Calculated properties

Compound, Symmetry, Method, Remark, Result
Ba2CaSe3, #164, DFT-LDA, -, elastic constant C13 36.60 GPa; elastic constant C33 75.46 GPa; elastic constant C44 38.90 GPa; Poisson's ratio (Hill average) 0.265; longitudinal speed of sound in a polycrystal 4.128 km/s; transverse speed of sound in a polycrystal 2.334 km/s
Mg3NbPt6Ta2, #65, SevenNet-l3i5 (machine-learned potential), -, volume 16.7 Å³ per atom
Ta3W5, #123, r2SCAN meta-GGA, -, energy of formation -0.12 eV per atom
NbV2, #227, SevenNet-l3i5 (machine-learned potential), -, longitudinal speed of sound in a polycrystal 5.850 km/s; transverse speed of sound in a polycrystal 2.143 km/s; elastic Debye temperature 291.4 K
C4HfSi3, #115, r2SCAN meta-GGA, -, lowest optical phonon at the zone centre (negative if imaginary) 128.3 cm⁻¹
CaGa4Pt2Sr, #38, DFT (PBEsol), -, energy of formation -0.76 eV per atom
Sb2Sn2Te5, #8, HSE06 hybrid DFT, -, energy of formation -0.15 eV per atom
AsPTa2, #44, DFT (PBEsol), doubtful, resistivity at 300 K 22.3 μΩ cm